Simulation summary

Within DFT-LDA, PbZn5S6 [P3m1] is found to have a theoretical smallest direct gap of 0.966 eV. Within TPSS, Rb2TaSBr5 [I4mm] (remark: doubtful) is found to have a mean electron mass of 1.37 electron masses.